formula  space group  case  method  remark  result
cubic La2O3  Ia-3  Bi on La's site, on the 8a site with 6 O neighbours at a mean 2.45 Å, with the pure elements as reservoirs  HSE06  a hybrid suits this metal reservoir poorly; not checked against measurements  formation energy with Fermi level in mid gap 6.30 eV; most stable charge with Fermi level in mid gap 0.00 e; formation energy with Fermi level at valence band top (charge +2) 3.07 eV; formation energy with Fermi level at valence band top (charge 0) 6.30 eV; formation energy with Fermi level at valence band top (charge -2) 14.03 eV
ordered Sc0.125Al0.875N  #8  Sb_Al center, atomically ordered alloy, substitution at the 2a Wyckoff site, 4 neighbouring N atoms, average site–N distance 1.91 Å, atoms exchanged with the pure elements  rev-vdW-DF2 with HSE06 band edges  not checked against measurements  formation energy with Fermi level in mid gap 6.00 eV; most stable charge with Fermi level in mid gap 2 e
In4AsP3  P-43m  interstitial Al, an ordered alloy, with the pure elements as reservoirs  HSE06  a lower state may be missing; not checked against measurements  formation energy with Fermi level in mid gap 1.56 eV; most stable charge with Fermi level in mid gap 3 e; formation energy with Fermi level at valence band top (charge +3) -0.16 eV; formation energy with Fermi level at valence band top (charge +2) 0.54 eV; formation energy with Fermi level at valence band top (charge +1) 1.58 eV
2H-MoSe2  -  Zn_i center, chemical potentials referenced to the elemental phases  HSE06  a lower state may be missing; not checked against measurements  formation energy with Fermi level in mid gap 1.73 eV; most stable charge with Fermi level in mid gap 1 e; formation energy with Fermi level at valence band top (charge +2) 0.51 eV; formation energy with Fermi level at valence band top (charge +1) 1.02 eV; formation energy with Fermi level at valence band top (charge 0) 1.83 eV
ZrO2  #137  S_O center, chemical potentials referenced to the elemental phases  r2SCAN with HSE06 band edges  not checked against measurements  formation energy with Fermi level in mid gap 5.53 eV; most stable charge with Fermi level in mid gap 0.00 e
tetragonal HfO2  -  Y_Hf center, chemical potentials referenced to the elemental phases  r2SCAN with HSE06 band edges  not checked against measurements  formation energy with Fermi level in mid gap 0.29 eV; most stable charge with Fermi level in mid gap -1 e
rhombohedral Bi2Te3  R-3m  Cr on Bi's site, with the pure elements as reservoirs  rev-vdW-DF2 with HSE06 band edges  not checked against measurements  formation energy with Fermi level in mid gap 0.60 eV; most stable charge with Fermi level in mid gap 0.00 e
zinc-blende ZnSe  F-43m  Ti on Zn's site, with the pure elements as reservoirs  HSE06  a hybrid suits this metal reservoir poorly; not checked against measurements  formation energy with Fermi level in mid gap -0.30 eV; most stable charge with Fermi level in mid gap 1 e; formation energy with Fermi level at valence band top (charge +2) -1.82 eV; formation energy with Fermi level at valence band top (charge +1) -1.51 eV; formation energy with Fermi level at valence band top (charge 0) -0.13 eV
zinc-blende GaP  #216  Ge_Ga center, chemical potentials referenced to the elemental phases  HSE06  a lower state may be missing; not checked against measurements  formation energy with Fermi level in mid gap 1.28 eV; most stable charge with Fermi level in mid gap 1 e; formation energy with Fermi level at valence band top (charge +1) 0.15 eV; formation energy with Fermi level at valence band top (charge 0) 2.15 eV; formation energy with Fermi level at valence band top (charge -1) 4.36 eV
α-Si3N4  #159  Al_Si center, 6c Wyckoff site, 4 N neighbors at an average of 1.73 Å, chemical potentials referenced to the elemental phases (Δμi = 0)  HSE06  not checked against measurements  formation energy with Fermi level in mid gap -0.55 eV; most stable charge with Fermi level in mid gap -1 e; formation energy with Fermi level at valence band top (charge 0) 1.79 eV; formation energy with Fermi level at valence band top (charge -1) 2.52 eV
Al7BN8  Cm  Sb on Al's site, an ordered alloy, on the 4b site with 4 N neighbours at a mean 1.90 Å, with the pure elements as reservoirs  rev-vdW-DF2 with HSE06 band edges  not checked against measurements  formation energy with Fermi level in mid gap 6.06 eV; most stable charge with Fermi level in mid gap 2 e
β-SiC  -  Cr_i center, chemical potentials referenced to the elemental phases  r2SCAN with HSE06 band edges  a lower state may be missing; not checked against measurements  formation energy with Fermi level in mid gap 5.26 eV; most stable charge with Fermi level in mid gap 1 e
molybdenite (MoS2)  #194  B_Mo center, chemical potentials referenced to the elemental phases  r2SCAN+rVV10 with HSE06 band edges  not checked against measurements  formation energy with Fermi level in mid gap 5.06 eV; most stable charge with Fermi level in mid gap -1 e
Cu2O  #224  As_O center, chemical potentials referenced to the elemental phases  HSE06  not checked against measurements  formation energy with Fermi level in mid gap 3.25 eV; most stable charge with Fermi level in mid gap -1 e; formation energy with Fermi level at valence band top (charge +1) 3.46 eV; formation energy with Fermi level at valence band top (charge 0) 3.70 eV; formation energy with Fermi level at valence band top (charge -1) 4.26 eV
h-BN  -  Gd_B center, chemical potentials referenced to the elemental phases  rev-vdW-DF2 with HSE06 band edges  not converged with the cell's size; the guest's 4f shell is frozen; not checked against measurements  formation energy with Fermi level in mid gap 3.67 eV; most stable charge with Fermi level in mid gap 0.00 e
In3AlAs4  P-43m  Na on Al's site, an ordered alloy, with the pure elements as reservoirs  r2SCAN+rVV10 with HSE06 band edges + a polaron self-interaction correction  not converged with the cell's size; not checked against measurements  formation energy with Fermi level in mid gap 2.32 eV; most stable charge with Fermi level in mid gap -1 e